{"compound": "YAlO3 (yttrium orthoaluminate)", "space_group": "#62", "system": "(121) facet", "method": "DFT (r2SCAN)", "ionization energy [eV]": 6.65}
{"compound": "Ca2Ge", "space_group": "Pnma", "system": "(001) surface", "method": "DFT (r2SCAN)", "ionization energy [eV]": 2.68}
{"compound": "Bi3VO7", "space_group": "#2", "system": "(001) facet", "method": "r2SCAN+rVV10", "ionization energy [eV]": 6.51}
{"compound": "AgZn2AlTe4", "space_group": "I-42m", "system": "(102) surface", "method": "r2SCAN+rVV10", "ionization energy [eV]": 5.44}